First-principles data

According to DFT (r2SCAN), a neutral Cu vacancy in LaYCu2O2Te2 (space group P4mm) (Cu-rich) has an E_form of -0.2 eV. According to DFT (r2SCAN), a neutral vacancy on the scandium sublattice in Sc5Hf3N8 (space group R-3m) (Wyckoff position 9d at (0.5, 0, 0.5), in the Sc-rich limit) has an E_form of 4.0 eV. At the DFT (r2SCAN) level, a neutral vacancy on the oxygen sublattice in Ca4IrO6 (space group R-3c) (O-rich limit) shows an E_form of 4.0 eV. According to r2SCAN+rVV10, a neutral vacancy on the carbon sublattice in C4H4O2N2 (space group P-1) (2i site at (0.25, 0.93, 0.19), C-rich conditions) has an E_form of -0.1 eV. According to r2SCAN+rVV10, a neutral vacancy on the antimony sublattice in BiSb7Te12 (space group C2/m) (4i site at (0.39, 0, 0.19), Sb-rich conditions) has an E_form of 0.6 eV. According to r2SCAN+U, a neutral vacancy on the nickel sublattice in Mg3NiO4 (space group Pm-3m) (Ni-rich limit) has an E_form of 3.8 eV. According to DFT (r2SCAN), a neutral vacancy on the gadolinium sublattice in Gd2ZnO4 (space group C2/m) (4i site at (0.11, 0, 0.45), Gd-rich conditions) has an E_form of 12.3 eV. According to DFT (r2SCAN), a neutral Fe vacancy in FeGe2 (space group I4/mcm) (Fe-rich) has an E_form of 1.2 eV.